Computed values

| Crystal | Space group | Case | Theory | Lowest photon energy hν with α ≥ 10 μm⁻¹ [eV] | Optical reflectance for 589 nm light [%] | Optical constant n at 589 nm | Optical constant n at 193 nm | Imaginary part of the refractive index at 193 nm |
|---|---|---|---|---|---|---|---|---|
| Ag4C4N4Te3S | Pm, no. 6 | (001) biaxial strain, ε = +4.5% | r2SCAN | 3.022 | 15.47 | 2.297 | 1.697 | 0.971 |